Computed values

At the VASP (PBE) level, Pd on Pd(100) at +2% strain, at 390 K and 0.3 ML/s shows a terrace migration energy Em of 0.761 eV, an Ea for step descent of 0.899 eV, a log10(island count per cm2) of 13.05, an uncovered seed fraction at 1 ML of 29.0 % and a fraction of atoms exchanged into the seed layer of 0.0 %.
According to VASP (PBE), Au deposited at 320 K and 0.001 ML/s on Pd(100) under +2% strain has a terrace migration energy Em of 0.644 eV, a log10(island count per cm2) of 12.39, an uncovered seed fraction at 1 ML of 1.14 % and a fraction of atoms exchanged into the seed layer of 0.9 %.